AlGaInP₃ (P3m1), +2.4% uniaxial strain along [0001] | DFT-PBEsol | a: 3.932 Å | lattice parameter c: 9.957 Å | density: 3.792 g/cm³ | avg. NN distance r_NN: 2.408 Å | minimum distance from Ga to its nearest neighbors: 2.394 Å | longest Ga bond length in the first coordination shell: 2.404 Å